{"compound": "InVTe4", "space_group": "P-6m2", "system": "no spin", "method": "PBE+D3(BJ)", "remark": "doubtful", "average DOS within approximately ±0.4 eV of the Fermi level [states/eV per atom]": 0.778}
{"compound": "MoPtS4", "space_group": "P-3m1", "method": "PBE+D3(BJ)", "average DOS within approximately ±0.4 eV of the Fermi level [states/eV per atom]": 0.349}
{"compound": "TaNbV2O10", "space_group": "Pm", "method": "r2SCAN", "effective mass of electrons [m0]": 1.31}
{"compound": "monoclinic PdNiGeSi", "space_group": "Pm", "system": "at 3 GPa", "method": "r2SCAN+rVV10", "calculated E_gap [eV]": 0.0}
{"compound": "CdNiV3O10", "space_group": "C2/m", "method": "r2SCAN", "net spin moment [μB/atom]": 0.1}
{"compound": "orthorhombic W2Re", "space_group": "Fmmm", "method": "r2SCAN", "average DOS within approximately ±0.2 eV of the Fermi level [states/eV per atom]": 0.686, "mean Fermi speed [10⁵ m/s]": 6.923}
{"compound": "K3LiCr2O8", "space_group": "P-3m1", "method": "MACE-MPA-0 (machine-learned potential)", "average volume per atom [A^3/atom]": 16}
{"compound": "trigonal Ga3Al3P2As4", "space_group": "P3m1", "system": "[1-100], [0001] shear strain component = +2.25%", "method": "HSE06@PBE", "calculated E_gap [eV]": 1.7}
{"compound": "KEuPd5Cu5", "space_group": "Cmm2", "method": "PET-OMat-S (machine-learned potential)", "remark": "without LO-TO splitting", "maximum zone-center phonon frequency (no LO-TO splitting) [cm^-1]": 272}
{"compound": "triclinic La3Y3TaNbO14", "space_group": "P1", "method": "PBEsol", "distance from oxygen to the furthest atom in its first coordination sphere [Å]": 2.443}
{"compound": "anatase HfO2", "method": "GW (G0W0 from PBEsol)", "calculated E_gap [eV]": 6.4, "experiment": "HfO2 (phase not stated): band gap 5.68 eV"}
{"compound": "rhombohedral LiNbO3", "space_group": "R3c", "method": "HSE06", "calculated min. direct gap [eV]": 4.939, "experiment": "smallest direct gap 4.3 eV (single crystal, 298 K, direct transition)"}
{"compound": "rhombohedral BiAlO3", "space_group": "R3m", "method": "r2SCAN", "unit-cell parameter a [Å]": 5.369, "c [Å]": 6.717, "D_calc [g/cm³]": 8.435, "average nearest-neighbor distance ⟨dNN⟩ [Å]": 1.941, "minimum first-shell distance around O [Å]": 1.862, "experiment": "BiAlO3 (perovskite, R3c): density 8.201 g/cm³ (from unit-cell volume)"}
{"compound": "orthorhombic ordered Sn0.5Si0.5O2", "space_group": "Cmmm", "system": "in the unit cell of GeSiO4", "method": "rigid-ion Morse (force field)", "bulk modulus [GPa]": 443}
{"compound": "monoclinic K6TaNbSe16", "space_group": "C2", "system": "(001)-plane biaxial strain: +2%", "method": "HSE06@PBE", "calculated E_gap [eV]": 1.6}
{"compound": "CdZnSSe", "space_group": "P3m1", "system": "at 4 GPa", "method": "PBE", "average volume per atom [A^3/atom]": 23}